W at the Σ3 (112)[1-10] symmetric tilt grain boundary in fcc Cu, 1.6 solute atoms per nm² / DFT (PBEsol) (remark: the same calculation in r2SCAN missed its lab check) / segregation energy from its most stable site in bulk Cu (negative if bound) (most stable site): -0.22 eV
C diffusion along the coincidence interface of Cu(001) with TiN(001), matched at 13:9 surface cells, rotated by 33.7°, TiN strained by 1.5% and 1.5% / DFT (PBEsol) (remark: the same calculation in r2SCAN missed its lab check; an idealized interface) / segregation energy from its most stable site in bulk Cu (negative if bound): -1.27 eV
Mg diffusion along the coincidence interface of Cu(111) with Ti(0001), matched at 4:3 surface cells, rotated by 30°, Ti strained by -0.6% and -0.6% / RPBE (remark: the same calculation in r2SCAN missed its lab check; an idealized interface) / segregation energy from its most stable site in bulk Cu (negative if bound): -0.06 eV